{"formula": "Hf3TiS6Se2", "sg": "Cm", "case": "sheet, 1 layer", "xc": "HSE06+D3", "average distance from each atom to its closest neighbor [Å]": 2.506, "thickness t measured between outermost atomic centres [Å]": 3.261, "length of lattice vector a [Å]": 3.602, "unit cell dimension b [Å]": 12.45}
{"formula": "Sr5BaO6", "sg": "C2/m, No. 12", "case": "(010) surface, d_slab = 5.5 Å", "xc": "HSE06", "average distance from each atom to its closest neighbor [Å]": 2.527, "separation of the film's two opposite outermost atomic planes [Å]": 3.486, "min. internuclear distance [Å]": 2.500}
{"formula": "TiAlSiN", "sg": "P63mc, No. 186", "case": "(10-10) surface, d_slab = 7.4 Å", "xc": "r2SCAN", "remark": "doubtful: the cells may differ in a second way, such as a distortion that only some of them made, so their differences needn't come from the stated change", "average distance from each atom to its closest neighbor [Å]": 2.076, "min. internuclear distance [Å]": 1.756}
{"formula": "VTi3", "case": "(110) film, thickness ~11 Å, Hf replacing the outermost Ti atoms", "xc": "PBEsol", "average distance from each atom to its closest neighbor [Å]": 2.639, "thickness t measured between outermost atomic centres [Å]": 9.676, "substituent–host nearest-neighbor distance in the film [Å]": 2.725}